Calculated properties

When a (001) film of MoNi (about 11 Å thick ({001} on the underlying tetragonal axes), with W for the outermost Mo) is calculated with PBE, the work function is 4.49 eV.
We ran r²SCAN on Ti substituting for Nb in Nb2CN (R-3m) (12.5% Ti) and found that its lattice constant a is 3.134 Å, its lattice constant c is 15.41 Å, its mean distance from the doped site to its 6 nearest neighbours is 2.186 Å and its change in volume per atom is -1.380 %.